First-principles data

When a C atom (in C5H2F6O2; bonded to H and 2 C) of reacted hexafluoroacetylacetone (enol) (turned into C6H5F6O2 (with CH3 from the slab, on Si)) on a-SiO2 (4.1 Si-CH3/nm²) (adsorption density 0.69 nm⁻²) is calculated with r2SCAN on r2SCAN+rVV10 geometries (remark: one small patch, and a learned potential made the glass; other products may be lower), the ground-state QTAIM charge of C is 0.06 e, the QTAIM charge of C in the presence of the core hole, including the hole's charge is -1.19 e and the adsorbate's uptake of Bader electrons in response to core ionisation (overstates the charge transfer) is 0.17. We ran LAK on r2SCAN geometries on an O atom (bonded to 1 In, 1 Ga and 1 Zn; 3.67 Å from the defect) at interstitial H (charge +1; as a hydroxyl; nearest metals Ga at 2.4 Å, Ga at 2.6 Å, In at 2.7 Å, In at 2.8 Å and In at 2.8 Å) in a-InGaZnO4 (remark: such values missed their lab check; a learned potential made the glass) and found that its nuclear quadrupole coupling constant C_Q of ¹⁷O is 5.05 MHz. When a single Mo adatom on TiN(111) with 1 ML of O occupying the sites of the next N layer is calculated with transition-state theory on rev-vdW-DF2 with r2SCAN+rVV10's prefactor (remark: the same calculation in r2SCAN+rVV10 missed its lab check on barriers; an idealized termination), the jump rate per path along the easiest diffusion direction at 25 °C is 1.2e-10 s⁻¹, the jump rate per path along the easiest diffusion direction at 100 °C is 5e-06 s⁻¹, the jump rate per path along the easiest diffusion direction at 250 °C is 0.94 s⁻¹ and the jump rate per path along the easiest diffusion direction at 400 °C is 790 s⁻¹. We ran r2SCAN-D4//ωB97X-D3(BJ) on the gas-phase dissociative electron attachment e⁻ + MoCp → Mo + Cp⁻ (remark: not checked against measurements) and found that its thermodynamic energy threshold E_thr at 0 K is 0.41 eV.